Computed values

[DFT (r2SCAN)] Pd12CaB4 (space group Im-3, cubic): Fermi-level density of states = 0.31 per eV per atom
[r2SCAN+rVV10] C14H14N4O7 (space group P21): shortest H–N distance = 1.01 Å, shortest C–H distance = 1.08 Å, shortest C–O distance = 1.21 Å, shortest O–N distance = 1.21 Å, shortest C–N distance = 1.35 Å, NN C–C separation = 1.37 Å